First-principles data

- CoInAl2 in Cmcm: MACE-MPA-0 (machine-learned potential) (remark: doubtful: it relaxed to a cell whose proportions differ from the given one's by over 8%; without LO-TO splitting) highest phonon wavenumber at q = 0 (without LO–TO splitting) 283 1/cm
- SnIn4S7 in P-3m1: r2SCAN+rVV10 density 4.891 g/cm^3, average nearest-neighbor distance 2.627 Å, cell length a 3.842 Å, cell parameter along the c axis 21.31 Å, average S-site bond length (first coordination sphere) 2.712 Å